Calculated properties

an extra H atom in amorphous Ti47N33O20, mean over cells, at the most stable site
functional: r²SCAN
remark: a learned potential made the glass
nearest-neighbour distance of H: 1.88 Å
first-shell coordination number of H: 3.7

H-terminated Si(110) (apart from the reaction site), band of the rock of CH3 bonded to Ge (2 modes per cell) at the reacting site before the step CH3* + H* → CH4(g) (at two bonded surface atoms (Ge-CH3 and Ge-H)), 1.3 nm² cell
functional: PBEsol
remark: not checked against measurements
I$_{IR}$ per cell (E ⊥ surface): 0.0 km/mol

B-Ta2O5 (space group C2/c), Pd on Ta's site
functional: HSE06
r$_{min}$(Pd–O), charge state q = -3: 2.08 Å
off-centre displacement of the Pd atom at charge -3: 0.10 Å
r$_{min}$(Pd–O), charge state q = -4: 2.13 Å
off-centre displacement of the Pd atom at charge -4: 0.21 Å
r$_{min}$(Pd–O), charge state q = -5: 2.05 Å
off-centre displacement of the Pd atom at charge -5: 1.12 Å

hydroxylated anatase TiO$_{2}$(001) surface (4.7 terminal OH/nm²), surface O atom (bonded to Ti, and to Ti of the adsorbate; 0.4 Å below the adsorbate-free surface's top heavy atom) beside the adsorbed product of the step O-H* + TiI4 → O-TiI3* + HI, coverage 0.78 per nm²
functional: r²SCAN+rVV10
remark: the real surface's full reconstruction is left out; the product may have lower forms
O–Ti bond length: 1.80 Å
O(surface)-Ti(adsorbate) bond distance: 1.82 Å

Tl-substituted InSb (F-43m, 3.12% Tl occupancy on the In site, 4.5×10²⁰ cm⁻³), periodic array of neutral dopants, at the undoped r2SCAN+rVV10 lattice, no spin-orbit coupling
functional: LAK on r²SCAN geometries
remark: not checked against measurements
doping-induced valence band edge shift (aligned at the host cores): 0.014 eV
spectral weight retained by the valence band edge: 100 %
percentage contribution of thallium to the valence band maximum (VBM): 0.8 %
dopant-induced CB edge shift (host-core reference): -0.056 eV
CBM spectral weight: 97 %
CBM weight on Tl: 3.2 %

RuO$_{2}$ (ruthenium oxide) (space group P4$_{2}$/mnm), S$_\text{i}$ diffusion, in the slowest direction, nearly isotropic
functional: PBEsol + harmonic transition-state theory on rescaled r²SCAN geometries and vibrations
remark: not checked against measurements; run without spin, though r2SCAN would give the crystal moments; a lower path may have been missed; most of the impurity would be trapped at vacancies, so a measured diffusivity would be lower
log₁₀ D (D in m²/s) at 100 °C: -20.7
log₁₀ D (D in m²/s) at 400 °C: -14.3
log₁₀ D (D in m²/s) at 800 °C: -11.3
activation energy for diffusion from the Arrhenius slope at 400 °C: 1.07 eV
log10 D$_{0}$ (D$_{0}$ in m²/s, T = 400 °C): -6.3

amorphous In-Zn oxide (In:Zn = 5:1), O atom (bonded to 3 In; 2.61 Å from the defect) at two interstitial H from a split H2 (charge 0; as one H on metal and a hydroxyl; the metals nearest to either H are In at 1.8 Å, Zn at 2.3 Å, In at 2.6 Å, In at 2.8 Å and In at 3.2 Å)
functional: r²SCAN
remark: not checked against measurements; a learned potential made the glass; with the core hole its sign may differ
initial-state O 1s core-level binding energy shift relative to the O average in the defect-free film: -0.60 eV
initial-state oxygen 1s core-electron binding energy minus that of the same atom without the defect: -0.08 eV

Langmuir–Hinshelwood step H* + Ti(CH$_{3}$)Cl$_{3}$* → Ti(CH$_{3}$)Cl$_{2}$* + HCl* over silicon-terminated C49-TiSi$_{2}$(021) (a < c < b cell)
functional: harmonic transition-state theory on RPBE//rev-vdW-DF2
remark: the surface itself rearranges; only an estimate, as no saddle converged
log10 of the backward rate constant in site⁻¹ s⁻¹ at 300 °C and unit coverages: 8.2

α-quartz SiO$_{2}$, carbon–aluminum complex (C$_\text{Si}$–Al$_\text{Si}$), net spin 2 μB at charge +1 and 1 μB at charge 0
functional: DD-r²SCAN
remark: such values missed their lab check
Franck–Condon relaxation energy in charge state +1 after a vertical transition from charge state 0: 1.51 eV
HR factor, q = +1, starting at the q = 0 geometry: 30
ħω_eff, charge state q = +1, along the +1/0 configuration coordinate: 43 meV
Franck–Condon relaxation energy in charge state 0 after a vertical transition from charge state +1: 1.85 eV
HR factor, q = 0, starting at the q = +1 geometry: 31
ħω_eff, charge state q = 0, along the +1/0 configuration coordinate: 54 meV

a single Na adatom on monolayer MoSe2
functional: transition-state theory on PBEsol with r²SCAN+rVV10's prefactor
remark: the same calculation in r2SCAN+rVV10 missed its lab check on barriers; only a scale, as the barrier is under 3 kT
single-path hopping rate in the most favourable direction at 25 °C: 1.6e+11 s⁻¹
single-path hopping rate in the most favourable direction at 100 °C: 2.9e+11 s⁻¹
single-path hopping rate in the most favourable direction at 250 °C: 5.4e+11 s⁻¹
single-path hopping rate in the most favourable direction at 400 °C: 7.6e+11 s⁻¹

CH$_{3}$NC(CH$_{3}$)NCH$_{2}$/RuAl(110) with mixed Al/Ru termination
functional: detailed balance with unit sticking on RPBE//rev-vdW-DF2
remark: the same calculation in rev-vdW-DF2 missed its lab check on binding energies
common logarithm of the desorption rate coefficient k$_{des}$ in s⁻¹ at 200 °C: 3.1
common logarithm of the desorption rate coefficient k$_{des}$ in s⁻¹ at 300 °C: 5.9
common logarithm of the desorption rate coefficient k$_{des}$ in s⁻¹ at 400 °C: 7.8

a 3-atom Bi cluster on β-Si3N4(10-10) with 4.5 NH2 and 4.5 NH per nm², lowest form found, unreacted with the surface
functional: rev-vdW-DF2
remark: the same calculation in r2SCAN+rVV10 missed its lab check
E$_{b}$/n relative to isolated adatoms (positive = attractive): 1.76 eV
binding energy per atom relative to free atoms (positive = bound): 2.10 eV

regular O atom (as a self-trapping site) near the interface of amorphous HfO2 on amorphous InGaZn4O7, 2.3 Å into the amorphous InGaZn4O7 from interface 1, at a site bonded to 1 Ga + 1 In + 1 Zn, Fermi level at the VBM of amorphous InGaZn4O7
functional: HSE06
remark: one site in one model; not checked against measurements
E$_{f}$(0) vs. as-built neutral site: 0.00 eV

Ca-substituted GaSb (F-43m, 3.12% Ca occupancy on the Ga site, 5.5×10²⁰ cm⁻³), periodic array of neutral dopants, at the undoped r2SCAN+rVV10 lattice, site symmetry 3m, no spin-orbit coupling
functional: r²SCAN
remark: the same calculation in HSE06 missed its lab check; another form is close in energy, and other methods may prefer it
calculated carrier-induced bandgap shift at matched hole density (undoped host, uniform neutralising background): 0.001 eV
absorption-edge upshift ΔE (undoped host + jellium, same hole concentration p): 0.487 eV
conductivity effective mass of the undoped host with an equal hole concentration in jellium: 0.321 m_e
unscreened plasma frequency ħω_p (undoped host, same hole density, compensating jellium): 1.54 eV

reaction MoCp(CO)2(NO)* → MoCp(CO)(NO)* + CO* on Mo(321) precovered with 10.8 NH per nm², 1.67 nm² cell
functional: RPBE//rev-vdW-DF2
remark: the surface itself rearranges; an adsorbed state may be short-lived; it may split as it lands; the saddle has no imaginary mode on a rigid slab; an earlier saddle may be higher
activation energy from the adsorbed reactant: 1.48 eV

rutile-type TiO$_{2}$ with 1 Gd and 1 Ta substituted on the Ti sublattice per 16-formula-unit cell, lowest arrangement found, stress-free, space group Cm
functional: r²SCAN+rVV10
remark: not checked against measurements; the rutile cell can't hold a distortion that may lower it; 4f levels left out
O contribution to the valence band maximum: 0.97
fractional contribution of titanium to the conduction band edge: 0.87
fractional contribution of oxygen to the conduction band edge: 0.06
fractional contribution of tantalum to the conduction band edge: 0.06